DFT results

| Compound | Case | Method | Remark | Slab HOMO energy vs. vacuum before the reaction step [eV] | Position of the slab's lowest empty level prior to reaction, with the vacuum level set to zero [eV] |
|---|---|---|---|---|---|
| Si(100)-(2×1), with one I on each dimer atom | etch step (*Si)2(*SiI)SiI + HCl(g) → (*Si)2SiICl + *SiHI (HCl breaking the Si-Si dimer bond), 1.18 nm² cell | r2SCAN+rVV10 | includes the strain of a crowded layer; its k-points omit Γ, so the gap may be too wide | -5.53 | -4.13 |